First-principles data

Rb4FrH5 [Immm, no. 71] / HISS / calculated bandgap energy 3.89 eV
RuKO3 [R-3m, no. 166] / DFT (LDA) / calculated bandgap energy 0.00 eV
Au3InSb2 [I4/mmm], (110) surface, 8.4 Å film / DFT (r2SCAN) / calculated bandgap energy 0.00 eV
Pt2Hf2S3Se5 [Cm, no. 8] / GLLB-SC / calculated bandgap energy 0.94 eV
Ag2Au7 [P-31m, no. 162] / hybrid DFT (HSE06) / calculated bandgap energy 0.00 eV
Bi4Ca4O8IBrCl2 [Cm, no. 8] / optB88-vdW / calculated bandgap energy 3.27 eV
BiPd3 [Pmma, no. 51], (100) surface plane, thickness t = 11.7 Å / hybrid DFT (HSE06) / calculated bandgap energy 0.00 eV
LaCaSe2 [I4_1/amd, no. 141], (001) surface plane, thickness t = 11.9 Å / DFT (PBEsol) / calculated bandgap energy 0.00 eV
Al2GaV5 [I4/mmm, no. 139], (100) surface plane, thickness t = 3.7 Å / hybrid DFT (HSE06) / calculated bandgap energy 0.00 eV
Nb3TaTi2 [P-1, no. 2], (010) surface plane, thickness t = 16.0 Å / DFT (PBEsol) / calculated bandgap energy 0.00 eV
HgZn3S2Te2 [Cm] / r²SCAN0 / calculated bandgap energy 1.08 eV
Ti3Si5Ge [C2] / vdW-DF-cx / calculated bandgap energy 0.00 eV
RaI4 [P-1, no. 2] / DFT (PBEsol) / calculated bandgap energy 1.40 eV
In4AgMg5 [P4/mmm, no. 123], (110) surface plane, thickness t = 9.2 Å / HSEsol / calculated bandgap energy 0.00 eV
SnGe [P2_1, no. 4], (001) surface plane, slab thickness 15.1 Å, H-passivated / DFT (LDA) / calculated bandgap energy 0.60 eV
Al2Ga3AsP3Sb [C2, no. 5] / GW (G0W0@r²SCAN) / calculated bandgap energy 1.66 eV